DFT results

Calculations on Cr3TiN4 [Pm-3m] with r2SCAN, for the best-conducting or the mean polarisation (remark: above a zero of ε1 at 1.24 eV that is too damped to count) yield an energy ħω_pl of the lowest plasma resonance (highest-conductivity or mean polarisation) of 11.90 eV.